DFT results

tetragonal NiV2 in I4/mmm
functional: r²SCAN
calculated band gap: 0.0 eV

Cu2OF2 in C2/c
functional: r2SCAN+U+rVV10
calculated least direct gap: 2.31 eV

tetragonal AgCu2Ir in P4/nmm
functional: r²SCAN
formation energy: 0.0 eV/atom

orthorhombic MgBaO2(001) slab in Pnma
functional: r²SCAN
surface energy: 0.6 J/m2

monoclinic Mo2SnO5 in Cc
functional: r2SCAN+rVV10
density: 6.01 g/cm³
energy above competing phases: 165 meV/atom
cohesive energy: 5.53 eV/atom
states at Fermi level: 0.08 per eV per atom

tetragonal W2PdMgO8 in P42/mmc
functional: HSE06
calculated band gap: 3.8 eV

tetragonal PtCo2Ti in P4/mmm
functional: r²SCAN
volume: 13 Å³/atom

monoclinic TiNi2BaO6 in C2/m
functional: r2SCAN+U
density: 5.69 g/cm³
energy above competing phases: 33 meV/atom
states at Fermi level: 0.05 per eV per atom

Be2CON2 in Pmc21
functional: r²SCAN
formation energy: -1.4 eV/atom

rhombohedral WCr3O6 in R3
functional: r2SCAN+U
shear modulus: 97 GPa
Young's modulus: 254 GPa

trigonal Bi2Cr2Ca in P-3m1
functional: r²SCAN
largest atomic moment: 3.86 μB
magnetisation: 0.66 T
size of the spin polarisation at Fermi level: 100 %
lead of parallel spins over the best other order: 20 meV per magnetic atom

CoGa6O in P21
functional: r²SCAN
density: 6.29 g/cm³
energy above competing phases: 70 meV/atom
cohesive energy: 3.54 eV/atom
states at Fermi level: 0.28 per eV per atom